Calculated properties

Within PBEsol on rescaled r2SCAN geometries, the V_Ti–N complex in RuTi (space group Pm-3m) (remark: not checked against measurements) is found to have a log10 of the vacancy concentration per host atom required to trap 50% of the N at 100 °C of -6.7, a log10 of the vacancy concentration per host atom required to trap 50% of the N at 400 °C of -4.2 and a log10 of the vacancy concentration per host atom required to trap 50% of the N at 800 °C of -3.0. The V_C–N complex in NbC (niobium carbide) (space group Fm-3m) was studied in r2SCAN+rVV10 on rescaled r2SCAN geometries (remark: not checked against measurements), where its log10 of the vacancy concentration per host atom required to trap 50% of the N at 100 °C equals -66.6, its log10 of the vacancy concentration per host atom required to trap 50% of the N at 400 °C equals -36.5 and its log10 of the vacancy concentration per host atom required to trap 50% of the N at 800 °C equals -22.5. Within RPBE on rescaled r2SCAN geometries, N trapped at a vacancy of C in Ta2C (space group P-3m1) (remark: not checked against measurements) is found to have a log10 of the vacancy concentration per host atom required to trap 50% of the N at 100 °C of -40.7, a log10 of the vacancy concentration per host atom required to trap 50% of the N at 400 °C of -22.8 and a log10 of the vacancy concentration per host atom required to trap 50% of the N at 800 °C of -14.5.